Computed values

formula	symmetry	functional	direction-averaged hole mass m_h (harmonic mean) [mₑ]	modulus of rigidity (Hill average) [GPa]	Young's modulus E in the Hill approximation [GPa]	c11 [GPa]	c12 [GPa]	c44 [GPa]
ordered LiI0.875Cl0.125	Fm-3m	DFT-PBEsol	0.636	13.51	34.12	38.36	16.72	15.68